CdPbS<sub>2</sub> (No. 123) | DFT (PBE) | density of states within about 0.2 eV of the Fermi energy 0.134 states/eV per atom | VRH shear modulus G 29.58 GPa | E<sub>Hill</sub> 75.80 GPa | elastic stiffness constant C<sub>11</sub> 95.52 GPa | elastic stiffness constant C<sub>12</sub> 50.63 GPa | elastic stiffness constant C<sub>13</sub> 27.08 GPa
B1 InP | DFT (PBEsol) | density of states within about 0.2 eV of the Fermi energy 0.539 states/eV per atom | ⟨v<sub>F</sub>⟩ 7.355 10⁵ m/s